r2SCAN meta-GGA run on α-cristobalite SiO2(101) surface with 4.9 F atoms per nm², recoil ejection of F from the surface, kick 50° from the outward normal at a random open azimuth to the F atom, which has 1 F-Si bond to the surface and is outermost, 1.63 nm² cell at 0 K finished: r(F–Si) of the bond to the substrate prior to the kick = 1.57 angstrom, net Bader charge of the kicked fluorine atom prior to recoil = -0.83 e, mean Bader charge on the bonded Si neighbors before the kick = 3.24 e